First-principles data

BiBr<sub>6</sub>Ce [C2/m, #12]
functional: HSE06
theoretical band gap: 3.87 eV

C<sub>16</sub>H<sub>13</sub>F<sub>6</sub>N<sub>5</sub>O [P1, #1]
functional: r²SCAN+rVV10
mean Bader basin volume (C): 7.7 Å³
mean Bader basin volume (H): 5.7 Å³
mean Bader basin volume (O): 17.2 Å³
mean Bader basin volume (N): 13.3 Å³
mean Bader basin volume (F): 15.6 Å³

AuPt<sub>2</sub>Sc [I-4m2, #119]
functional: r²SCAN
interband ε2 (0.5 eV): 29
interband ε2 (0.75 eV): 29
interband ε2 (1 eV): 22
interband ε2 (1.25 eV): 17
interband ε2 (1.5 eV): 16
interband ε2 (2 eV): 19

O<sub>4</sub>PuRb<sub>2</sub> [I4/mmm, #139]
functional: r²SCAN
formation energy: -2.46 eV/atom